Relaxed structures from a DFT study of an ordered monolayer of the phosphonic acid C8H19O3P (R-PO(OH)2 → RPO3H* + ½ H2, R = octyl) on bare TiC(100)

They can include metastable forms, forms that only their symmetry keeps from distorting, and reference structures, such as a clean host or a free molecule. Many lattices were held, and may come from another functional. Learned potentials proposed many of the starting structures, and made any amorphous part.

A slab (36 C, 36 H, 6 O, 2 P and 20 Ti atoms), relaxed in rev-vdW-DF2 with the first 20 atoms held:
100
Lattice="0 11.0156 0 -4.2368 -0.8474 0 0 0 42" pbc="T T F"
Ti -2.118 -0.424 1
C 0 0 1
C -2.542 1.695 1
Ti -0.424 2.118 1
Ti -2.966 3.813 1
C -0.847 4.237 1
C -3.39 5.931 1
Ti -1.271 6.355 1
Ti -3.813 8.05 1
C -1.695 8.474 1
C -2.118 -0.424 3.16
Ti 0 0 3.16
Ti -2.542 1.695 3.16
C -0.424 2.118 3.16
C -2.966 3.813 3.16
Ti -0.847 4.237 3.16
Ti -3.39 5.931 3.16
C -1.271 6.355 3.16
C -3.813 8.05 3.16
Ti -1.695 8.474 3.16
C -0.001 0.003 5.301
C -2.541 1.703 5.299
Ti -0.431 2.136 5.323
Ti -2.963 3.809 5.337
C -0.852 4.231 5.314
C -3.392 5.936 5.305
Ti -1.269 6.363 5.34
Ti -3.812 8.029 5.323
C -1.688 8.466 5.299
Ti -2.117 10.591 5.303
Ti -4.231 -0.846 7.373
C -2.994 3.828 7.445
C -1.276 6.313 7.445
C -3.793 8.113 7.436
C -2.119 -0.419 7.455
Ti -2.545 1.676 7.528
C -0.399 2.085 7.458
Ti -0.857 4.243 7.549
Ti -3.383 5.915 7.546
Ti -1.699 8.5 7.558
O -3.513 6.133 9.53
O -2.457 1.846 9.59
O -1.444 8.386 9.555
O -1.057 4.022 9.675
H -3.671 1.269 10.352
P -1.518 2.756 10.422
P -0.406 7.595 10.366
H -1.259 5.607 10.562
O -0.28 1.889 10.887
H -3.365 8.557 11.049
O -1.101 6.399 11.159
H -3.27 3.82 11.498
C -3.967 7.83 11.625
C -2.446 3.2 11.897
H -1.469 9.945 11.875
H -3.251 7.238 12.221
H -2.912 2.277 12.282
C -0.745 9.405 12.511
H -1.034 4.704 12.594
H -3.731 -0.73 12.832
C -1.713 3.95 13.015
H -1.323 8.674 13.106
H -3.447 5.197 13.303
C -0.05 10.4 13.445
H -1.086 3.247 13.59
H -1.761 0.668 13.761
C -2.71 4.665 13.933
H -3.533 9.017 14.055
H -1.493 6.407 14.278
C -1.01 0.128 14.371
H -3.293 3.921 14.511
H -3.989 1.01 14.699
C -2.063 5.673 14.88
H -1.581 10.412 14.975
H -3.836 6.89 15.094
C -0.307 1.114 15.304
H -1.32 5.167 15.525
H -2.03 2.369 15.674
C -3.08 6.412 15.749
H -3.775 -0.27 15.891
H -1.909 8.206 16.034
C -1.255 1.839 16.259
H -3.639 5.682 16.365
H -4.233 2.719 16.572
C -2.459 7.473 16.656
H -1.798 1.093 16.87
H -0.012 9.51 16.86
C -0.552 2.831 17.185
H -1.7 7 17.309
C -3.484 8.21 17.518
H -2.27 4.126 17.567
H -4.023 1.449 17.776
H -2.335 10.043 17.811
C -1.502 3.569 18.128
H -4.024 7.476 18.144
C -2.873 9.29 18.41
H -2.027 2.865 18.795
H -0.959 4.29 18.761
H -3.647 9.816 18.993
H -2.15 8.859 19.121

A slab (36 C, 36 H, 6 O, 2 P and 20 Ti atoms), relaxed in rev-vdW-DF2 with the first 20 atoms held:
100
Lattice="0 11.0156 0 -4.2368 -0.8474 0 0 0 42" pbc="T T F"
Ti -2.118 -0.424 1
C 0 0 1
C -2.542 1.695 1
Ti -0.424 2.118 1
Ti -2.966 3.813 1
C -0.847 4.237 1
C -3.39 5.931 1
Ti -1.271 6.355 1
Ti -3.813 8.05 1
C -1.695 8.474 1
C -2.118 -0.424 3.16
Ti 0 0 3.16
Ti -2.542 1.695 3.16
C -0.424 2.118 3.16
C -2.966 3.813 3.16
Ti -0.847 4.237 3.16
Ti -3.39 5.931 3.16
C -1.271 6.355 3.16
C -3.813 8.05 3.16
Ti -1.695 8.474 3.16
Ti -2.119 -0.4 5.317
C -0.006 0.012 5.293
C -2.539 1.694 5.322
Ti -0.427 2.118 5.348
C -0.851 4.237 5.322
C -3.382 5.92 5.294
Ti -1.27 6.333 5.32
Ti -3.813 8.047 5.295
C -1.695 8.473 5.294
Ti -2.962 3.814 5.353
C -1.253 6.409 7.429
C -3.814 8.056 7.428
Ti -1.694 8.474 7.367
C -2.131 10.54 7.428
C -0.415 2.147 7.47
C -2.979 3.777 7.48
Ti -3.399 5.964 7.533
Ti -4.231 10.144 7.5
Ti -2.545 1.688 7.598
Ti -0.84 4.232 7.566
O -0.149 0.021 9.545
O -3.185 5.955 9.522
O -1.034 4.502 9.639
O -2.325 1.344 9.658
H -3.102 9.923 10.183
P -1.44 0.308 10.353
P -2.235 5.127 10.393
H -3.862 3.699 10.519
O -2.149 9.924 10.582
O -3.076 3.983 11.095
H -1.027 6.959 11.167
H -3.838 1.554 11.684
C -1.61 6.184 11.7
C -0.969 0.745 12.041
H -3.406 7.373 11.969
H -1.258 2.873 12.068
H -0.211 -0.013 12.32
C -0.462 2.157 12.328
H -0.888 5.606 12.299
C -2.676 6.827 12.593
H -1.857 0.527 12.66
H -3.236 6.038 13.128
H -1.541 8.602 13.05
H -3.162 3.272 13.546
C -2.042 7.786 13.604
C -0.09 2.312 13.807
H -0.608 4.394 14.008
H -3.483 0.789 14.054
H -3.838 8.91 14.061
C -3.969 2.897 14.202
H -1.245 7.254 14.159
H -0.938 1.965 14.432
C -3.034 8.378 14.605
H -1.886 10.157 15.057
H -3.534 7.558 15.154
H -2.475 4.905 15.418
C -2.379 9.33 15.606
C -3.561 3.047 15.666
H -2.666 2.428 15.867
H -4.173 5.112 15.865
H -4.149 -0.547 16.112
C -3.275 4.494 16.066
H -1.565 8.797 16.134
H -0.124 3.488 16.315
C -3.348 9.912 16.635
H -2.135 0.617 17.108
H -3.854 9.087 17.17
H -1.835 6.565 17.29
C -2.871 4.658 17.532
C -2.67 -0.184 17.649
H -1.963 4.058 17.728
H -3.536 6.72 17.787
C -2.622 6.116 17.92
H -0.184 1.869 18.147
H -3.662 4.231 18.176
H -1.89 10.263 18.188
C -3.634 0.441 18.657
H -2.307 6.212 18.971
H -4.134 -0.33 19.264
H -3.109 1.123 19.345

A slab (36 C, 36 H, 6 O, 2 P and 20 Ti atoms), relaxed in rev-vdW-DF2 with the first 20 atoms held:
100
Lattice="0 11.0156 0 -4.2368 -0.8474 0 0 0 42" pbc="T T F"
Ti -2.118 -0.424 1
C 0 0 1
C -2.542 1.695 1
Ti -0.424 2.118 1
Ti -2.966 3.813 1
C -0.847 4.237 1
C -3.39 5.931 1
Ti -1.271 6.355 1
Ti -3.813 8.05 1
C -1.695 8.474 1
C -2.118 -0.424 3.16
Ti 0 0 3.16
Ti -2.542 1.695 3.16
C -0.424 2.118 3.16
C -2.966 3.813 3.16
Ti -0.847 4.237 3.16
Ti -3.39 5.931 3.16
C -1.271 6.355 3.16
C -3.813 8.05 3.16
Ti -1.695 8.474 3.16
Ti -2.119 -0.421 5.295
C 0 0.001 5.294
C -2.549 1.706 5.294
Ti -0.425 2.141 5.32
C -0.845 4.237 5.322
C -3.392 5.932 5.322
Ti -1.268 6.355 5.348
Ti -3.812 8.025 5.316
C -1.688 8.462 5.293
Ti -2.97 3.811 5.352
C -0.442 2.065 7.429
C -3.801 8.1 7.427
C -2.117 10.586 7.428
Ti -0.001 11.014 7.367
Ti -2.533 1.662 7.534
C -2.954 3.849 7.48
C -1.28 6.326 7.47
Ti -1.701 8.497 7.498
Ti -0.856 4.242 7.567
Ti -3.387 5.938 7.597
O -2.75 1.671 9.525
O -1.542 8.455 9.544
O -0.667 3.971 9.64
O -3.6 6.287 9.659
H -2.825 8.729 10.176
P -0.248 8.174 10.348
P -3.706 2.493 10.394
H -2.084 3.925 10.531
O -3.781 8.729 10.569
H -0.684 1.504 11.143
O -2.867 3.634 11.107
C -0.108 2.275 11.689
H -2.074 6.076 11.705
H -2.565 0.22 11.977
C -0.71 7.74 12.041
H -0.407 5.615 12.06
H -0.838 2.849 12.282
C -1.203 6.325 12.334
H -1.471 8.495 12.323
C -3.294 0.777 12.594
H -4.057 7.118 12.655
H -0.228 10.886 13.043
H -2.728 1.559 13.132
C -3.95 -0.171 13.6
H -2.701 4.348 13.596
C -1.546 6.167 13.819
H -0.999 4.09 14
H -2.397 6.829 14.081
H -2.178 9.688 14.067
H -0.503 1.223 14.151
C -1.875 4.731 14.224
H -0.692 6.528 14.428
C -2.975 10.234 14.606
H -4.15 8.47 15.05
H -2.464 0.029 15.159
H -3.353 2.739 15.478
C -3.651 9.292 15.602
C -2.232 4.578 15.702
H -1.645 2.503 15.871
H -3.111 5.21 15.936
C -2.527 3.133 16.104
H -1.897 8.136 16.125
H -0.226 10.683 16.122
H -1.402 4.969 16.323
C -2.699 8.697 16.64
H -3.926 6.981 17.091
H -2.193 9.517 17.184
H -3.975 1.086 17.359
C -2.888 2.967 17.581
C -3.398 7.781 17.643
H -2.262 0.89 17.794
H -3.777 3.586 17.809
C -3.157 1.512 17.965
H -2.068 3.372 18.204
H -1.661 6.568 18.176
H -4.186 8.352 18.166
C -2.455 7.154 18.668
H -3.437 1.411 19.025
H -2.996 6.478 19.349
H -1.963 7.927 19.282

A slab (36 C, 36 H, 6 O, 2 P and 20 Ti atoms), relaxed in rev-vdW-DF2 with the first 20 atoms held:
100
Lattice="0 11.0156 0 -4.2368 -0.8474 0 0 0 42" pbc="T T F"
Ti -2.118 -0.424 1
C 0 0 1
C -2.542 1.695 1
Ti -0.424 2.118 1
Ti -2.966 3.813 1
C -0.847 4.237 1
C -3.39 5.931 1
Ti -1.271 6.355 1
Ti -3.813 8.05 1
C -1.695 8.474 1
C -2.118 -0.424 3.16
Ti 0 0 3.16
Ti -2.542 1.695 3.16
C -0.424 2.118 3.16
C -2.966 3.813 3.16
Ti -0.847 4.237 3.16
Ti -3.39 5.931 3.16
C -1.271 6.355 3.16
C -3.813 8.05 3.16
Ti -1.695 8.474 3.16
Ti -2.114 -0.423 5.343
C -0.002 0 5.317
C -2.536 1.685 5.29
Ti -0.423 2.096 5.314
Ti -2.968 3.818 5.298
C -0.849 4.24 5.296
C -3.397 5.941 5.301
Ti -1.272 6.376 5.324
C -1.69 8.472 5.319
Ti -3.817 8.045 5.351
C -0.411 2.171 7.421
C -2.967 3.811 7.436
Ti -0.85 4.237 7.373
C -1.291 6.303 7.44
Ti -2.549 1.72 7.49
C -3.792 8.081 7.479
C -2.127 10.563 7.459
Ti -4.231 -0.841 7.586
Ti -3.383 5.899 7.559
Ti -1.699 8.479 7.553
O -2.391 1.67 9.526
O -0.219 0.346 9.628
O -3.626 5.902 9.588
O -1.477 8.246 9.611
H -3.667 1.919 10.16
P -1.101 1.376 10.331
P -0.254 7.711 10.407
H -2.816 8.279 10.35
O -0.381 2.764 10.565
O -3.636 8.079 10.929
H -2.066 5.314 11.498
H -2.981 10.326 11.675
H -0.394 4.887 11.858
C -1.586 0.95 12.014
C -0.791 7.024 11.986
H -1.35 9.838 12.136
C -1.213 5.563 12.154
H -2.323 1.732 12.278
H -1.61 7.684 12.317
C -2.137 10.581 12.335
H -0.698 1.156 12.635
H -4.177 6.381 12.662
H -2.81 3.589 13.488
C -1.572 5.365 13.633
H -3.853 8.787 13.654
C -2.559 -0.493 13.808
H -1.107 3.262 13.856
H -2.406 6.047 13.892
H -3.359 0.252 13.99
C -1.944 3.953 14.075
H -2.202 8.425 14.166
H -0.716 5.709 14.25
C -3.026 9.151 14.292
H -1.709 -0.163 14.437
H -3.461 2.095 15.553
C -2.274 3.908 15.569
H -0.424 8.201 15.665
H -3.126 4.587 15.771
C -3.452 9.151 15.759
H -1.751 1.837 15.923
H -0.063 10.698 15.901
C -2.604 2.519 16.112
H -1.419 4.324 16.138
H -2.981 7.078 16.139
C -3.836 7.767 16.28
H -2.626 9.555 16.377
H -4.076 0.668 17.638
C -2.929 2.524 17.607
H -1.149 6.744 17.661
H -3.796 3.188 17.785
C -0.013 8.606 17.752
H -0.883 9.275 17.89
H -2.358 0.464 18.042
C -3.226 1.133 18.164
H -2.083 2.975 18.16
H -3.705 5.697 18.204
C -0.348 7.205 18.264
H -3.434 8.192 18.361
H -3.474 1.167 19.237
H -0.685 7.221 19.312

A slab (20 C, 18 H, 3 O, 1 P and 12 Ti atoms), relaxed in rev-vdW-DF2 with the first 12 atoms held:
54
Lattice="-3.3894 5.9315 0 -4.2368 -0.8474 0 0 0 42" pbc="T T F"
Ti -2.118 -0.424 1
C 0 0 1
Ti -4.66 1.271 1
C -2.542 1.695 1
C -5.084 3.389 1
Ti -2.966 3.813 1
C -2.118 -0.424 3.16
Ti 0 0 3.16
C -4.66 1.271 3.16
Ti -2.542 1.695 3.16
Ti -5.084 3.389 3.16
C -2.966 3.813 3.16
Ti -4.661 1.274 5.306
C -2.542 1.696 5.306
C -5.081 3.398 5.306
Ti -2.972 3.829 5.33
Ti -5.501 5.489 5.328
C -3.392 5.923 5.306
Ti -2.542 1.697 7.38
Ti -4.24 -0.825 7.527
C -2.148 -0.385 7.456
C -4.66 1.273 7.471
C -2.936 3.776 7.454
Ti -5.081 3.367 7.569
O -4.944 3.619 9.594
O -3.497 5.739 9.586
H -3.191 -0.441 10.306
P -4.495 4.854 10.381
O -2.328 -0.171 10.802
H -1.971 3.322 11.266
H -3.354 2.277 11.583
C -2.817 3.166 11.957
C -3.754 4.379 11.952
H -3.24 5.277 12.34
H -4.607 4.195 12.631
H -4.767 0.941 12.897
H -1.959 0.797 13.208
C -2.316 2.919 13.384
C -1.417 1.696 13.555
H -6.017 2.972 13.744
H -3.191 2.814 14.056
H -3.443 -0.53 14.6
H -4.055 5.299 14.908
C -0.97 1.508 15.007
C -4.347 -0.581 15.24
H -4.652 1.558 15.342
H -1.867 1.452 15.655
H -5.565 3.92 16.305
H -2.811 3.85 16.642
C -3.923 -0.764 16.697
C -6.48 3.906 16.921
H -3.352 0.125 17.025
H -0.59 0.05 17.335
H -6.173 3.797 17.973

A slab (20 C, 18 H, 3 O, 1 P and 12 Ti atoms), relaxed in rev-vdW-DF2 with the first 12 atoms held:
54
Lattice="-3.3894 5.9315 0 -4.2368 -0.8474 0 0 0 42" pbc="T T F"
Ti -2.118 -0.424 1
C 0 0 1
Ti -4.66 1.271 1
C -2.542 1.695 1
C -5.084 3.389 1
Ti -2.966 3.813 1
C -2.118 -0.424 3.16
Ti 0 0 3.16
C -4.66 1.271 3.16
Ti -2.542 1.695 3.16
Ti -5.084 3.389 3.16
C -2.966 3.813 3.16
C -4.237 -0.846 5.307
Ti -2.119 -0.42 5.306
Ti -4.666 1.286 5.33
C -2.54 1.703 5.307
C -5.086 3.38 5.305
Ti -2.958 3.794 5.327
Ti -4.236 -0.846 7.38
C -2.117 -0.423 7.472
C -4.632 1.232 7.455
Ti -5.087 3.41 7.523
C -2.993 3.85 7.454
Ti -2.539 1.672 7.574
O -2.414 1.93 9.607
O -5.175 3.19 9.578
H -4.027 3.824 10.28
P -1.949 3.17 10.374
O -3.16 4.105 10.761
H -4.156 0.185 11.397
H -1.585 0.577 11.76
C -5.452 1.852 11.963
C -0.761 1.239 12.082
H -4.626 2.552 12.181
H -1.999 2.896 12.715
H -2.849 4.92 13.182
C -4.618 0.065 13.532
H -4.586 4.853 13.471
H -3.673 0.578 13.801
C -3.652 5.347 13.807
H -1.154 1.333 14.206
H -2.652 3.003 14.953
H -4.403 3.087 15.18
C -3.411 5.005 15.278
C -3.443 3.501 15.548
H -6.676 4.576 15.607
H -4.182 5.5 15.901
H -2.523 1.103 16.69
H -4.282 1.199 16.911
C -3.268 3.128 17.02
C -3.321 1.618 17.252
H -2.306 3.531 17.387
H -4.056 3.626 17.615
H -3.2 1.361 18.316

A slab (20 C, 18 H, 3 O, 1 P and 12 Ti atoms), relaxed in rev-vdW-DF2 with the first 12 atoms held:
54
Lattice="-3.3894 5.9315 0 -4.2368 -0.8474 0 0 0 42" pbc="T T F"
Ti -2.118 -0.424 1
C 0 0 1
Ti -4.66 1.271 1
C -2.542 1.695 1
C -5.084 3.389 1
Ti -2.966 3.813 1
C -2.118 -0.424 3.16
Ti 0 0 3.16
C -4.66 1.271 3.16
Ti -2.542 1.695 3.16
Ti -5.084 3.389 3.16
C -2.966 3.813 3.16
Ti -2.119 -0.421 5.305
C -0.001 0.001 5.306
Ti -4.661 1.289 5.33
C -2.547 1.702 5.306
C -5.079 3.382 5.306
Ti -2.965 3.793 5.328
Ti -4.237 -0.845 7.377
C -2.119 -0.423 7.469
C -4.671 1.225 7.454
Ti -5.089 3.411 7.532
C -2.955 3.86 7.458
Ti -2.536 1.672 7.568
O -2.746 1.842 9.598
O -4.915 3.254 9.587
P -3.673 2.771 10.384
H -6.255 3.335 10.371
O -2.89 4.052 10.893
H -4.853 1.07 11.505
C -4.321 1.972 11.857
H -1.943 0.236 12.106
H -5.094 2.671 12.22
H -3.366 -0.504 12.843
C -2.628 0.31 12.972
C -3.349 1.66 13
H -2.61 2.475 13.092
H -3.827 4.534 13.711
H -3.934 1.698 13.935
C -1.868 0.127 14.291
H -1.112 0.93 14.387
H -5.323 3.898 14.417
C -4.574 4.71 14.507
H -2.578 0.295 15.126
H -2.47 3.08 15.451
C -3.905 4.639 15.885
H -3.149 5.445 15.959
H -3.99 2.491 16.128
C -3.241 3.301 16.211
H -4.661 4.867 16.662
C -2.609 3.269 17.601
H -6.092 3.219 17.712
H -2.109 2.306 17.796
H -3.367 3.418 18.387

A slab (44 C, 36 H, 6 O, 2 P and 28 Ti atoms), relaxed in rev-vdW-DF2 with the first 28 atoms held:
116
Lattice="-5.9315 7.6262 0 -5.9315 -3.3894 0 0 0 42" pbc="T T F"
Ti -6.355 -1.271 1
C -4.237 -0.847 1
Ti -2.118 -0.424 1
C 0 0 1
C -6.779 0.847 1
Ti -4.66 1.271 1
C -2.542 1.695 1
C -9.321 2.542 1
Ti -7.202 2.966 1
C -5.084 3.389 1
Ti -2.966 3.813 1
Ti -9.745 4.66 1
C -7.626 5.084 1
Ti -5.508 5.508 1
C -6.355 -1.271 3.16
Ti -4.237 -0.847 3.16
C -2.118 -0.424 3.16
Ti 0 0 3.16
Ti -6.779 0.847 3.16
C -4.66 1.271 3.16
Ti -2.542 1.695 3.16
Ti -9.321 2.542 3.16
C -7.203 2.966 3.16
Ti -5.084 3.389 3.16
C -2.966 3.813 3.16
C -9.745 4.661 3.16
Ti -7.626 5.084 3.16
C -5.508 5.508 3.16
Ti -6.338 -1.263 5.336
C -4.246 -0.844 5.308
Ti -2.121 -0.422 5.309
Ti -8.882 0.446 5.314
C -6.779 0.847 5.308
Ti -4.672 1.248 5.317
C -2.537 1.692 5.305
C -9.321 2.541 5.311
Ti -7.213 2.944 5.311
C -5.085 3.39 5.298
C -11.854 4.234 5.312
Ti -9.762 4.657 5.331
C -7.63 5.087 5.301
Ti -5.495 5.527 5.316
C -4.635 1.312 7.443
Ti -2.549 1.705 7.381
Ti -5.079 3.384 7.362
Ti -7.626 5.076 7.365
C -6.386 -1.302 7.469
C -2.116 -0.426 7.473
Ti -0.025 0.003 7.539
C -7.196 2.983 7.483
C -2.976 3.797 7.476
C -9.712 4.681 7.458
C -5.536 5.465 7.465
Ti -4.207 -0.848 7.581
Ti -6.781 0.85 7.587
Ti -9.315 2.547 7.574
O -4.41 -0.642 9.596
O -6.569 0.774 9.571
O -9.522 2.636 9.598
O -11.673 4.06 9.622
H -6.084 4.686 9.862
H -6.245 -2.263 10.398
P -5.644 -0.155 10.375
P -10.79 3.02 10.356
O -5.744 5.105 10.689
H -4.437 2.511 10.827
O -6.458 -1.412 10.912
H -9.344 5.379 11.152
H -3.164 1.445 11.442
C -4.157 1.866 11.68
H -8.271 4.097 11.732
C -5.176 0.734 11.864
C -10.382 3.647 11.982
C -9.207 4.638 11.962
H -8.809 0.945 12.184
H -6.124 1.134 12.263
H -11.292 4.133 12.372
H -2.068 -0.57 12.51
H -4.803 -0.002 12.597
H -10.166 2.786 12.635
H -7.895 -0.328 12.997
C -4.09 2.706 12.961
H -5.03 3.283 13.056
C -2.896 3.653 13.058
C -9.093 5.362 13.303
H -6.983 5.824 13.268
C -7.943 6.365 13.375
H -4.116 -1.743 13.508
H -7.603 2.719 13.724
H -4.063 2.024 13.834
H -6.742 -2.212 13.936
H -8.983 4.622 14.118
C -8.844 1.061 14.366
H -9.781 1.649 14.432
H -6.713 1.403 14.495
C -7.648 1.99 14.558
C -2.02 -0.458 14.677
H -2.968 0.11 14.744
C -0.846 0.509 14.821
H -11.759 4.175 14.815
H -2.956 3.741 15.216
H -6.426 4.419 15.256
H -5.602 -0.396 15.356
H -2.024 -1.155 15.538
C -7.669 2.741 15.89
H -5.523 3.106 16.042
H -8.609 3.319 15.97
C -6.845 -2.031 16.091
H -1.862 1.928 16.093
C -6.47 3.672 16.067
C -5.665 -1.069 16.228
H -4.71 -1.616 16.288
H -7.695 2.006 16.716
H -0.956 0.692 16.972
H -6.511 4.217 17.023
H -5.751 -0.44 17.128

A slab (44 C, 36 H, 6 O, 2 P and 28 Ti atoms), relaxed in rev-vdW-DF2 with the first 28 atoms held:
116
Lattice="-5.9315 7.6262 0 -5.9315 -3.3894 0 0 0 42" pbc="T T F"
Ti -6.355 -1.271 1
C -4.237 -0.847 1
Ti -2.118 -0.424 1
C 0 0 1
C -6.779 0.847 1
Ti -4.66 1.271 1
C -2.542 1.695 1
C -9.321 2.542 1
Ti -7.202 2.966 1
C -5.084 3.389 1
Ti -2.966 3.813 1
Ti -9.745 4.66 1
C -7.626 5.084 1
Ti -5.508 5.508 1
C -6.355 -1.271 3.16
Ti -4.237 -0.847 3.16
C -2.118 -0.424 3.16
Ti 0 0 3.16
Ti -6.779 0.847 3.16
C -4.66 1.271 3.16
Ti -2.542 1.695 3.16
Ti -9.321 2.542 3.16
C -7.203 2.966 3.16
Ti -5.084 3.389 3.16
C -2.966 3.813 3.16
C -9.745 4.661 3.16
Ti -7.626 5.084 3.16
C -5.508 5.508 3.16
Ti -6.345 -1.249 5.313
C -4.238 -0.843 5.308
Ti -2.127 -0.443 5.311
Ti -8.891 0.447 5.316
C -6.779 0.843 5.313
Ti -4.67 1.249 5.312
C -2.542 1.695 5.299
C -9.312 2.544 5.312
Ti -7.226 2.969 5.338
C -5.085 3.398 5.307
Ti -9.722 4.66 5.333
C -7.634 5.081 5.304
Ti -5.506 5.506 5.314
C -5.931 7.619 5.301
Ti -5.933 -3.383 7.365
C -4.639 1.306 7.448
Ti -2.546 1.696 7.366
Ti -5.073 3.38 7.381
C -9.79 4.673 7.444
C -6.38 -1.311 7.466
C -2.106 -0.403 7.481
Ti -6.779 0.858 7.533
C -7.162 2.942 7.467
C -2.977 3.799 7.489
C -5.504 5.508 7.472
Ti -4.227 -0.857 7.558
Ti -9.352 2.548 7.606
Ti -7.599 5.091 7.581
O -7.739 4.902 9.538
O -4.407 -0.727 9.6
O -6.555 0.698 9.613
O -9.262 2.831 9.637
H -6.867 -2.084 9.885
P -5.674 -0.335 10.354
H -6.891 2.036 10.389
P -8.279 3.74 10.392
O -6.552 -1.638 10.708
O -7.076 2.865 10.947
H -4.336 2.058 10.982
H -9.867 5.028 11.612
H -7.69 6.254 11.623
H -3.198 0.942 11.749
C -4.184 1.424 11.877
C -8.932 4.513 11.886
C -5.277 0.343 11.962
H -8.91 0.496 12.247
H -6.213 0.767 12.364
C -7.868 5.499 12.41
H -6.909 4.961 12.53
H -4.978 -0.481 12.631
H -9.174 3.727 12.622
C -4.193 2.315 13.119
H -5.149 2.872 13.142
H -8.009 -0.664 13.24
H -0.981 0.259 13.205
C -3.025 3.297 13.185
H -3.203 -0.848 13.638
H -7.62 2.31 13.67
C -8.183 6.22 13.721
H -4.184 1.681 14.028
C -1.117 -0.433 14.06
H -6.1 6.624 14.137
H -4.023 4.883 14.266
C -9.059 0.853 14.385
H -8.323 5.493 14.542
C -7.828 1.734 14.593
H -5.988 -1.373 14.684
H -6.941 1.09 14.754
H -6.456 4.125 15.099
C -1.312 0.384 15.336
H -2.264 0.947 15.277
H -3.304 3.647 15.303
H -5.14 -2.594 15.64
C -6.09 -2.028 15.572
H -8.84 3.355 15.602
C -7.965 2.698 15.773
C -6.714 3.546 16.001
H -4.967 0.476 16.136
H -1.409 -0.294 16.206
H -5.846 2.911 16.241
H -7.192 -0.584 16.744
H -8.195 2.121 16.689
C -6.247 -1.155 16.816
H -6.848 4.259 16.831
C -5.074 -0.192 17.007
H -4.125 -0.743 17.115
H -6.347 -1.802 17.707
H -5.202 0.44 17.9

A slab (44 C, 36 H, 6 O, 2 P and 28 Ti atoms), relaxed in rev-vdW-DF2 with the first 28 atoms held:
116
Lattice="-5.9315 7.6262 0 -5.9315 -3.3894 0 0 0 42" pbc="T T F"
Ti -6.355 -1.271 1
C -4.237 -0.847 1
Ti -2.118 -0.424 1
C 0 0 1
C -6.779 0.847 1
Ti -4.66 1.271 1
C -2.542 1.695 1
C -9.321 2.542 1
Ti -7.202 2.966 1
C -5.084 3.389 1
Ti -2.966 3.813 1
Ti -9.745 4.66 1
C -7.626 5.084 1
Ti -5.508 5.508 1
C -6.355 -1.271 3.16
Ti -4.237 -0.847 3.16
C -2.118 -0.424 3.16
Ti 0 0 3.16
Ti -6.779 0.847 3.16
C -4.66 1.271 3.16
Ti -2.542 1.695 3.16
Ti -9.321 2.542 3.16
C -7.203 2.966 3.16
Ti -5.084 3.389 3.16
C -2.966 3.813 3.16
C -9.745 4.661 3.16
Ti -7.626 5.084 3.16
C -5.508 5.508 3.16
Ti -6.352 -1.273 5.31
C -4.228 -0.851 5.307
Ti -2.135 -0.433 5.337
C -0.003 0.003 5.305
C -6.775 0.843 5.301
Ti -4.642 1.274 5.331
C -2.55 1.697 5.316
C -9.319 2.541 5.298
Ti -7.194 2.987 5.31
C -5.084 3.391 5.309
Ti -2.977 3.794 5.316
Ti -9.732 4.685 5.318
C -7.626 5.085 5.307
Ti -5.522 5.486 5.313
Ti -6.779 0.854 7.364
Ti -9.325 2.548 7.363
Ti -11.854 4.227 7.38
C -9.763 4.618 7.446
C -6.359 -1.269 7.478
C -2.084 -0.39 7.465
C -8.867 0.463 7.472
C -4.695 1.249 7.454
Ti -2.52 1.688 7.544
C -7.209 2.949 7.481
C -5.494 5.525 7.471
Ti -4.265 -0.847 7.585
Ti -5.093 3.384 7.563
Ti -7.621 5.083 7.588
O -4.038 -1.056 9.58
O -4.909 3.297 9.576
O -7.785 5.201 9.575
O -2.797 1.82 9.653
H -8.356 1.174 9.764
P -2.815 -1.538 10.382
P -3.655 2.899 10.35
H -2.251 0.569 10.452
O -8.649 0.786 10.626
H -9.919 3.34 10.816
O -2.04 -0.282 10.969
H -5.816 1.245 11.194
H -8.218 3.368 11.296
C -9.233 3.639 11.632
H -4.472 0.295 11.821
C -9.279 5.158 11.833
C -5.082 1.189 12.018
C -4.168 2.423 12.003
H -4.364 -2.121 12.085
H -4.701 3.308 12.396
H -5.567 5.416 12.391
H -6.935 -0.68 12.601
H -3.277 2.267 12.632
H -8.612 5.45 12.663
H -9.085 1.882 12.869
C -9.574 2.871 12.912
C -5.13 6.04 13.196
H -5.69 6.995 13.165
C -5.827 1.024 13.347
H -6.644 1.769 13.404
C -6.398 -0.384 13.524
H -5.559 -1.1 13.627
H -9.122 3.398 13.772
H -2.234 0.975 14.06
H -6.925 4.022 14.062
H -5.147 1.247 14.191
H -8.219 0.109 14.581
C -5.31 5.365 14.559
C -7.325 -0.527 14.731
H -4.564 4.549 14.653
H -7.464 5.567 14.74
C -6.691 4.78 14.835
C -1.831 1.419 14.993
H -0.943 0.807 15.249
H -3.76 -0.574 15.398
H -5.052 6.089 15.357
H -6.82 -0.129 15.633
H -8.288 2.617 15.821
H -3.743 1.935 15.852
C -2.876 1.295 16.103
C -6.778 4.139 16.223
C -3.346 -0.142 16.327
H -5.96 3.4 16.325
H -8.957 4.162 16.396
C -8.115 3.457 16.511
H -2.51 -0.787 16.646
H -2.462 1.704 17.043
H -6.579 4.914 16.987
H -4.128 -0.201 17.101
H -8.151 3.057 17.537
